Simulation summary

At the r²SCAN, harmonic level, Li3Ni7TiO11 [Cm] shows a r2SCAN wavenumber of the highest optical mode at Γ excluding the non-analytical term of 627 cm^-1, a r2SCAN most negative phonon frequency (0 if no imaginary modes) of -364 cm^-1, a r2SCAN-calculated lowest optical vibrational frequency at Γ (minus sign for imaginary modes) of 69 cm^-1, a maximum phonon wavenumber at the r2SCAN level of 679 cm^-1 and a DFT (r2SCAN) frequency of the lowest-lying period-doubling lattice mode (imaginary taken as negative) of -364 cm^-1.